First-principles data

InGa$_4$PAs$_4$ (space group R3m) by PBEsol → volume 23.2 Å³ per atom
Au5Ag2Al (space group Pbam), (100) surface, 5.6 Å film by HSE06 (remark: doubtful: it includes the strain energy of another functional's geometry) → surface energy 0.94 J/m²
ε-InSe, Mo substitutional on In (site 2 of 2), 1/16 substitution by TASK (remark: doubtful: a missing or small moment may come from starting with too little spin, or none) → net spin moment of the cell 1 μB, largest spin moment on one atom 1.026 μB
(0 0 1)-oriented ZrCoGe surface (space group Pnma), 14.3-Å-thick slab by PBEsol → density of states within about 0.2 eV of the Fermi level 0.874 states/eV per atom
InGa$_2$AlP$_4$ (space group P1), Ge substitutional on P (site 4 of 8), 1/16 substitution by HSE06 → calculated widest gap near the Fermi level 0.896 eV, calculated gap between filled and empty levels 0.000 eV
BaMnP$_2$O$_7$ (space group P-1), neutral vacant P site (site 1 of 2), supercell size: 44 atoms, reference: pure elements by PBEsol → defect formation energy 6.77 eV
(11-20)-oriented Mg$_2$B surface (space group P-3m1), 7.8-Å-thick slab by rVV10 → work function 3.88 eV
MgZn$_5$GeO$_8$ (space group Immm) by PBE0 → calculated band gap 4.08 eV
(1 1 0)-oriented VPd$_2$Zn surface (space group P4/mmm), 5.8-Å-thick slab by r2SCAN → work function 4.55 eV
Ba$_5$P$_4$ (space group Cmce), La substitutional on Ba (14-fold site), 1/20 substitution by MACE-MPA-0 (machine-learned potential) → substitution energy -0.20 eV
Ca$_6$S$_5$ (space group C2/m) by r2SCAN → volume 25.0 Å³ per atom
(1 0 0)-oriented LiSrBi surface (space group P4/nmm), 9.6-Å-thick slab by HSE06 → calculated band gap 0.74 eV